Simulation summary

When Zr2PtPd [Amm2] is calculated with DFT (PBEsol), the atomic volume is 18.6 Å³ per atom.
We ran DFT (PBEsol) on the Mg-Au-Cd-Ga compound Mg4Au4Cd3Ga [P-43m] and found that its lowest q = 0 optical phonon frequency ν_opt (minus sign if imaginary) is 55.66 cm-1.
When In2S2Se [Imm2] is calculated with DFT (PBEsol), the lowest q = 0 optical phonon frequency ν_opt (minus sign if imaginary) is 10.01 cm-1.
We ran r2SCAN+SOC on In2GeS [R-3m] and found that its density of states within about 0.2 eV of the Fermi energy is 0.387 states/eV per atom and its average band velocity magnitude at EF is 8.205 10⁵ m/s.
We ran r2SCAN+rVV10 on Fe2CoPtNi2 [P4mm] (-2.4% biaxial strain in the (110) plane, other dimensions held) and found that its density of states within about 0.2 eV of the Fermi energy is 0.782 states/eV per atom, its DOS spin polarization near EF is -62.89 %, its largest atomic spin magnetic moment is 2.974 Bohr magnetons, its strain energy is 20.37 meV atom⁻¹ and its mean in-plane normal stress in the tension-positive convention is -12.35 GPa.
We ran DFT (PBEsol) on the Ta-W-Ti compound Ta3W2Ti [P3m1] and found that its intrinsic resistivity at 300 K is 21.4 μΩ cm.
When GaIn6SbAs6 [R3m] is calculated with DFT (PBEsol), the E_form is -0.19 eV atom⁻¹.
When NaICl2 [P63/mmc] is calculated with PBEsol+D3(BJ), the hole eff. mass (directional harmonic avg.) is 1.015 mₑ, the C11 is 21.40 GPa, the C12 is 11.30 GPa, the C13 is 18.40 GPa and the C33 is 71.32 GPa.
When the lanthanum yttrium oxide La3YO [Pm-3m] (at 0.5 GPa) is calculated with DFT-LDA, the lowest q = 0 optical phonon frequency ν_opt (minus sign if imaginary) is 91.79 cm-1.
When Be4CdS2Se3 [Imm2] (under uniaxial strain of +3% in the [010] direction) is calculated with SCAN+rVV10, the atomic volume is 18.0 Å³ per atom.
We ran r2SCAN meta-GGA on the Au-In-Al compound Au3InAl2 [P4/mmm] and found that its atomic volume is 18.0 Å³ per atom.
When the nickel germanide Ni5Ge [C2/m] is calculated with AM05 (remark: doubtful: it includes the strain energy of another functional's geometry), the E_form is -0.21 eV atom⁻¹.
We ran PET-OMat-S (machine-learned potential) on Cd2SnSiP4 [I-4] and found that its E_form is -0.16 eV atom⁻¹.
We ran DFT (PBEsol) on the strontium bismuth oxide Sr3Bi2O8 [R-3m] and found that its lowest q = 0 optical phonon frequency ν_opt (minus sign if imaginary) is -125.3 cm-1.
When Bi2Ti4O11 [C2/m] (+1% uniaxial strain along [010], other dimensions held) is calculated with PET-OMAD-S (machine-learned potential) (remark: without LO-TO splitting), the highest Γ-point phonon frequency is 855 cm-1.
We ran r2SCAN+SOC on the cesium mercury iodide Cs2HgI [Cmcm] and found that its E_form is -1.06 eV atom⁻¹.
When Ga5PN2Sb2 [R3m] is calculated with HSE06 hybrid DFT (remark: doubtful: it includes the strain energy of another functional's geometry), the E_form is 0.08 eV atom⁻¹.
We ran SCAN on the Co-Ga-Al compound CoGa2Al6 [P-62m] and found that its density of states within about 0.2 eV of the Fermi energy is 0.258 states/eV per atom.
When ThOHCl [R-3m] is calculated with r2SCAN+D4, the static relative permittivity is 11.0.
We ran PET-MAD-S 1.6 (machine-learned potential) on Zn4BeS4Te [R3m] and found that its lowest q = 0 optical phonon frequency ν_opt (minus sign if imaginary) is 40.28 cm-1.
We ran r2SCAN meta-GGA on the yttrium copper telluride Y2Cu2Te [P-6m2] and found that its density of states within about 0.2 eV of the Fermi energy is 0.596 states/eV per atom, its unscreened plasma energy averaged over polarisation directions is 3.283 eV, its ħω_p,ab is 3.905 eV, its free-carrier plasma energy in the c direction is 1.356 eV, its directionally averaged resistivity–mean free path product is 19.80 10⁻¹⁶ Ω m² and its in-plane ρ0 × λ (⊥ c) is 14.70 10⁻¹⁶ Ω m².
We ran PET-OMAD-S (machine-learned potential) on the Mo-Ir-Ni compound Mo2IrNi [P4/mmm] (remark: without LO-TO splitting) and found that its highest Γ-point phonon frequency is 208 cm-1.
We ran DFT (PBEsol) on the calcium tantalum niobium oxide Ca2TaNbO7 [Cm] and found that its aggregate compressional wave velocity VP is 5.494 km/s, its vt (polycrystal) is 2.623 km/s and its Debye temperature from elastic constants is 349.7 K.
When Sc4Se3STe2 [C2] (+1% biaxial strain in the (010) plane) is calculated with r2SCAN meta-GGA, the distance from Te to its farthest first-shell neighbor is 2.937 Å and the out-of-plane strain ε⊥ for the (010) orientation is -0.758 %.